DFT results

With PW91, we obtain for C15 LaRu2 a DOS within ~0.4 eV of EF of 1.445 states/eV per atom.